An F atom (bonded to B) of intact adsorbed BF3 on HfO2 (amorphous, 6.7 surface F per nm²) (θ = 0.84 nm⁻²) was studied in PBEsol ΔSCF on r2SCAN+rVV10 geometries (remark: its lab check passed, but had no case like this; one small patch, and a learned potential made the glass; the surface is metastable, as it has a lower form), where its F 1s core ionization energy (relative to the vacuum level of the surface with no adsorbate, calibrated using one experimental peak) equals 691.77 eV.
An F atom (bonded to Si of the surface) of reacted hexafluorobutadiene (split into C4F5 (on Si) and F (on Si)) on F/Si(100)-(2×1) (1 ML, one F per dimer atom) (θ = 0.85 nm⁻²) was studied in r2SCAN ΔSCF on r2SCAN+rVV10 geometries (remark: its lab check passed, but had no case like this; other products may be lower), where its F 1s core ionization energy (relative to the vacuum level of the surface with no adsorbate, calibrated using one experimental peak) equals 692.32 eV.